formula & symmetry & system & theory & μ_Cr in the PAW sphere at defect charge state q = 0 [Bohr magnetons] & μ_Cr in the PAW sphere at defect charge state q = -1 [Bohr magnetons] \\
\hline
Zn4SeS3 & P-43m & Cr on Zn's site, an ordered alloy & r²SCAN & 3.33 & 3.70 \\
tetragonal ordered Mg$_{0.5}$Zn$_{0.5}$Se & P-4m2, #115 & point defect Cr$_{\mathrm{Zn}}$, ordered alloy & r²SCAN+rVV10 & 3.37 & 3.75 \\